DFT results

Crystal & Symmetry & Case & Functional & Result & experiment \\
\hline
tetragonal ScTaO$_4$ (scandium orthotantalate) & P$\bar{4}$m2 & - & GGA-PBEsol & lowest zone-center optical phonon frequency (negative if imaginary) -125.1 cm-1; orientationally averaged electronic relative permittivity ε$_r$,∞ 6.126; orientationally averaged refractive index in the long-wavelength limit 2.475; linear birefringence (e-ray index minus o-ray index) -0.283 & - \\
trigonal Hg$_3$STe$_2$ & P3m1 & - & PBE+D3 & lowest zone-center optical phonon frequency (negative if imaginary) 12.87 cm-1 & - \\
rhombohedral Ga$_4$NPSb$_2$ & R3m & - & PET-OMat-S (machine-learned potential) & lowest zone-center optical phonon frequency (negative if imaginary) 43.56 cm-1 & - \\
cubic AlNTi$_3$ & Pm$\bar{3}$m & pressure: 3 GPa & GGA-PBEsol & lowest zone-center optical phonon frequency (negative if imaginary) 125.2 cm-1 & - \\
rhombohedral GeHgIr$_4$Mn$_2$ & R$\bar{3}$m & - & SevenNet-l3i5 (machine-learned potential) & lowest zone-center optical phonon frequency (negative if imaginary) 48.99 cm-1 & - \\
B20 osmium monosilicide & - & - & MACE-MPA-0 (machine-learned potential) & lowest zone-center optical phonon frequency (negative if imaginary) 85.92 cm-1 & - \\
AuCu3-type Sn$_3$Y & Pm$\bar{3}$m & -3.6% axial strain in the [111] direction & optB88-vdW & lowest zone-center optical phonon frequency (negative if imaginary) 66.04 cm-1 & - \\
rhombohedral AlGaN$_2$ & R3m & biaxial ε$_∥$ = +2%, (11$\bar{2}$0) plane & PET-MAD-S 1.6 (machine-learned potential) & lowest zone-center optical phonon frequency (negative if imaginary) 186.6 cm-1 & - \\
In2GaAsSb2 & P3m1 & - & GGA-PBE & lowest zone-center optical phonon frequency (negative if imaginary) 33.92 cm-1 & - \\
orthorhombic Mg$_2$O$_3$Zn & Pmmm & pressure: 1.5 GPa & GGA-PBEsol & lowest zone-center optical phonon frequency (negative if imaginary) 124.7 cm-1; orientationally averaged electronic relative permittivity ε$_r$,∞ 3.818; orientationally averaged refractive index in the long-wavelength limit 1.954 & - \\
cubic FeMg$_2$O$_6$Ta & Fm$\bar{3}$m & - & MACE-MPA-0 (machine-learned potential) & lowest zone-center optical phonon frequency (negative if imaginary) -306.5 cm-1 & - \\
tetragonal CdS$_2$Zn & P$\bar{4}$m2 & -1.5% axial strain in the [100] direction & GGA-PBE & lowest zone-center optical phonon frequency (negative if imaginary) 61.67 cm-1 & - \\
tetragonal Al$_2$PSb & P$\bar{4}$m2 & -1.2% axial strain in the [100] direction & rev-vdW-DF2 & lowest zone-center optical phonon frequency (negative if imaginary) 95.81 cm-1 & - \\
CdAs2O6 & P-31m & -1.5% biaxial strain in the (0001) plane & GGA-PBEsol & lowest zone-center optical phonon frequency (negative if imaginary) 134.4 cm-1; orientationally averaged electronic relative permittivity ε$_r$,∞ 4.072; orientationally averaged refractive index in the long-wavelength limit 2.018; linear birefringence (e-ray index minus o-ray index) -0.140 & - \\
InAl2As2Sb & Imm2 & - & PET-OMAD-S (machine-learned potential) & lowest zone-center optical phonon frequency (negative if imaginary) 54.20 cm-1 & - \\
TiN (titanium(III) nitride) & - & biaxial ε$_∥$ = -4.5%, (001) plane & r²SCAN & lowest zone-center optical phonon frequency (negative if imaginary) 444.2 cm-1 & - \\
Cd4S3Se & P3m1 & -1.5% biaxial strain in the (0001) plane & GGA-PBE & lowest zone-center optical phonon frequency (negative if imaginary) 31.88 cm-1 & - \\
CdI2 & R-3m & - & PBE+D3(BJ) & lowest zone-center optical phonon frequency (negative if imaginary) 52.36 cm-1; orientationally averaged electronic relative permittivity ε$_r$,∞ 5.311; orientationally averaged refractive index in the long-wavelength limit 2.304; linear birefringence (e-ray index minus o-ray index) -0.185 & CdI2 (phase not stated): electronic permittivity 4.3 (along c, infrared reflectivity), refractive index 2.7 (at 600 nm), size of the birefringence 0.2 (single crystal, at 650 nm, approximate, uniaxial negative) \\
tetragonal O$_6$PbSrTi$_2$ & I4mm & - & MACE-MPA-0 (machine-learned potential) & lowest zone-center optical phonon frequency (negative if imaginary) 39.27 cm-1 & - \\
GaAlNP & P3m1 & - & PET-OMat-S (machine-learned potential) & lowest zone-center optical phonon frequency (negative if imaginary) 110.2 cm-1 & - \\
AgO4I & I-42m & +2% biaxial strain in the (001) plane & PBE+D3(BJ) & lowest zone-center optical phonon frequency (negative if imaginary) 78.11 cm-1 & - \\
Cs3BrI2 & P4/mmm & +0.5% biaxial strain in the (001) plane & MACE-MPA-0 (machine-learned potential) & lowest zone-center optical phonon frequency (negative if imaginary) 18.93 cm-1 & - \\
AgGaOS & R3m & - & MACE-MPA-0 (machine-learned potential) & lowest zone-center optical phonon frequency (negative if imaginary) -72.74 cm-1 & - \\
orthorhombic MoO$_{12}$W$_3$ & Pmm2 & ε$_{biax}$ = +1.6% in the (001) plane, all other strains zero & GGA-PBEsol & lowest zone-center optical phonon frequency (negative if imaginary) -284.0 cm-1 & - \\
AgPdSn & I4/mmm & - & PET-OMat-S (machine-learned potential) & lowest zone-center optical phonon frequency (negative if imaginary) 56.09 cm-1 & - \\
BiSbSeTe2 & R3m & +3.6% biaxial strain in the (0001) plane & PBEsol+D3(BJ) & lowest zone-center optical phonon frequency (negative if imaginary) 49.74 cm-1 & - \\
trigonal Br$_2$ClLiNa$_2$ & P3m1 & - & PET-MAD-S 1.6 (machine-learned potential) & lowest zone-center optical phonon frequency (negative if imaginary) 63.16 cm-1 & - \\
rhombohedral chromic bromide & - & - & rVV10 & lowest zone-center optical phonon frequency (negative if imaginary) 70.32 cm-1 & - \\
spinel zinc indate & - & - & GGA-PBE & lowest zone-center optical phonon frequency (negative if imaginary) 76.01 cm-1 & - \\
cubic Na$_3$As (trisodium arsenide) & Fm$\bar{3}$m & -1% axial strain in the [110] direction & optB88-vdW & lowest zone-center optical phonon frequency (negative if imaginary) 96.41 cm-1 & - \\
trigonal Ag$_3$In & P$\bar{3}$m1 & biaxial ε$_∥$ = +1.2%, (0001) plane & GGA-PBEsol & lowest zone-center optical phonon frequency (negative if imaginary) 51.78 cm-1 & - \\
GaSbSe$_2$Te & - & ultrathin sheet, biaxial strain ε$_∥$ = +4.5% & GGA-PBE & lowest zone-center optical phonon frequency (negative if imaginary) -37.25 cm-1 & - \\